O vacancy near the amorphous HfO2/amorphous Al2O3 interface, 0.9 Å into the amorphous HfO2 from interface 1, at a site bonded to 1 Al + 2 Hf by HSE06 (remark: one site in one model; the defect moves or rebonds away from this site) => net magnetic moment (spin only) in charge state +2 0.00 μB, smallest Hf-Hf interatomic distance across the vacant site (charge state +2) 3.56 Å
regular Al atom (as a self-trapping site) near the interface of amorphous Al2O3 on amorphous InGa3Zn2O8, 1.9 Å into the amorphous Al2O3 from interface 2, at a site bonded to 4 O, Fermi level at the VBM of amorphous InGa3Zn2O8 by HISS (remark: one site in one model; not checked against measurements) => formation energy relative to the as-built neutral site at charge 0 0.00 eV
SiH2F* dissociation to SiH2* + F* at the (111) surface of platinum by optB88-vdW//rev-vdW-DF2 (remark: the same calculation in rev-vdW-DF2 missed its lab check; only an estimate, as no saddle converged; further bonds break past the saddle; the top lies below the separated reactants or products) => intrinsic activation energy of the surface step, from the adsorbed reactant 0.90 eV
gas-phase oxidative addition Mo(CH2CHCH2)Cp(CO) + HI → MoH(CH2CHCH2)CpI(CO) by PBE0-D3(BJ)//ωB97X-D3(BJ) (remark: the same calculation in ωB97M-V missed its lab check on transition metals' reaction enthalpies; the path may end in a higher isomer of the product) => H(products) − H(reactants) at 298 K -157.7 kJ mol⁻¹
amorphous ternary oxide containing indium and gallium in a mole ratio of 1 to 1, O atom (bonded to 2 In and 1 Ga; 3.93 Å from the defect) at an O vacancy holding two H (charge +2; as one H on metal and a hydroxyl; the missing O was bonded to 3 Ga; nearest metals Ga at 1.9 Å, Ga at 2.0 Å, Ga at 2.4 Å, In at 3.3 Å and Ga at 3.3 Å) by r2SCAN (remark: not checked against measurements; a learned potential made the glass; without the cell's charged background, about 0.2 eV higher per unit of positive charge; with the core hole its sign may differ) => O 1s binding energy shift without final-state effects, relative to the O average in the defect-free film -0.02 eV, initial-state O 1s core-level binding energy shift relative to the same atom in the defect-free structure -0.05 eV
the gas-phase reaction MoH2Cp2 + Si(NH2)4 → MoH(NHSi(NH2)3)Cp2 + H2, second reactant: a molecular model of an amino group; surface modeled: silicon nitride by transition-state theory with Eckart tunneling on ωB97M-V//ωB97X-D3(BJ) (remark: not checked against measurements) => common logarithm of the high-pressure limiting rate coefficient in cm³ molecule⁻¹ s⁻¹ at 100 °C -55.0, common logarithm of the high-pressure limiting rate coefficient in cm³ molecule⁻¹ s⁻¹ at 200 °C -46.5, common logarithm of the high-pressure limiting rate coefficient in cm³ molecule⁻¹ s⁻¹ at 300 °C -41.0, common logarithm of the high-pressure limiting rate coefficient in cm³ molecule⁻¹ s⁻¹ at 400 °C -37.1
transition state for the gas-phase protolysis reaction SiH2Cl2 + PH3 → PH2SiHCl2 + H2, singlet path by ωB97X-D3(BJ) => breaking Si–H bond length 1.80 Å, Mayer bond order of the scissile silicon–hydrogen bond 0.46, breaking H–P bond length 1.54 Å, Mayer bond order of the scissile hydrogen–phosphorus bond 0.67, incipient Si–P bond distance 2.25 Å, Mayer bond order between the bond-forming Si and P atoms 0.95
second intermediate in the aqueous cleavage of the Si-N bond of Si(NH2)(OH)2-NH2 (a cluster model of silicon nitride) by HO2⁻ (keeping its O-O bond), 3 further explicit waters, etchant at 1 mol/L, associative path; at this point: adduct by ωB97M-V/SMD//B3LYP-D4 => Si-N Wiberg bond order (bond to the leaving group) 0.37, IAO-derived charge of the silicon center 1.77 e, net atomic charge of the leaving N from IAO population analysis -0.76 e
bare tetragonal W2N(001), of the β-Mo2N type, etch step *NH + HF(g) → F (on 1 W) + *NH-H (HF splitting its H-F bond; once the site has reacted with 1 HF), 1.46 nm² cell by rev-vdW-DF2//r2SCAN+rVV10 (remark: not checked against measurements; a higher saddle may lie on the way; its electronic state is in doubt; the saddle covers only a later part of the step; the saddle covers only part of the step; the surface is metastable, as it has a lower form) => reverse barrier 1.56 eV
wurtzite GaN, Mg_{i}, charge +2 by r2SCAN + T-matrix (remark: not checked against measurements; the defect's scattering is probably a little low; a charged defect's resonance can depend on the cell's size) => frequency of the lowest phonon-scattering resonance, sharp or broad, determined from scattering phase shifts 4.0 THz
Ti (space group P63/mmc), freestanding 0.76-nm-thick (10-10)-oriented thin film, 6 atomic layers, both faces Ti-terminated and cut 0.85 Å above the next layer by RPBE on rescaled r2SCAN geometries (remark: not checked against measurements; the relaxation wasn't fully converged) => excess energy with respect to bulk at 0 K 0.540 eV per atom, effective surface energy γ_eff at 0 K (excess energy per nominal area) 1.86 J/m²
CdTe (space group F-43m), in biaxial tension in (110), equal strains in the plane, free along its normal by RPBE (remark: past the first instability in r2SCAN) => average in-plane true stress at 12% biaxial strain 4.34 GPa, average in-plane true stress at 14% biaxial strain 4.40 GPa, average in-plane true stress at 15% biaxial strain 4.35 GPa, average in-plane true stress at 16% biaxial strain 4.23 GPa
SiO2(101) (α-cristobalite, 4.9 single silanols/nm²), band of the Si-O stretch of OH bonded to Hf and Si (one mode per cell) at the reacting site after the step O-HfCl3* + iPrOH → O-HfCl2(OiPr)* + HCl (earlier: HfCl4 binds at O-H and loses Cl as HCl), 1.6 nm² cell by PBEsol (remark: such values missed their lab check in r2SCAN+rVV10; another conformer than in r2SCAN+rVV10; the product may have lower forms) => harmonic vibrational frequency 818 1/cm
hydroxylated monoclinic ZrO2(-111) surface (4.5 bridging OH/nm²), N atom (in C7H10NZr; bonded to 2 C and Zr, and to Zr of the surface) of the adsorbed product of the step O-Zr(C5H5)(NMe2)2* → O-Zr(C5H5)(NMeCH2)* + HNMe2 (earlier: ZrCp(NMe2)3 binds at O-H and loses NMe2 as HNMe2), coverage 0.75 per nm² by PBEsol ΔSCF on r2SCAN+rVV10 geometries (remark: not checked against measurements; the product may have lower forms) => N 1s chemical shift relative to N bonded to 2 C and Zr in gaseous cyclopentadienyltris(dimethylamido)zirconium, averaged over 3 such atoms -0.53 eV
reaction MoCp2Cl2* + Zn* → MoCp2Cl* + ZnCl* on Mo(110) by rev-vdW-DF2 (remark: this method missed its lab check; the barrier may be far too high, as the path may not begin at the reactant's lowest pose; DFT didn't follow the whole path) => activation energy E_a (reference: reactants adsorbed separately) 1.68 eV
clean TiN(100) surface, ordered monolayer of the carboxylic acid C12H22O2 (R-COOH → RCOO* + ½ H2, R = undec-10-enyl), 4.48 molecules per nm², 2 per cell by BEEF-vdW on rev-vdW-DF2 geometries (remark: not checked against measurements) => energy of reaction per attached molecule starting from the unfunctionalised substrate and the gas (negative if downhill) -2.80 eV, bare-substrate work function 3.14 eV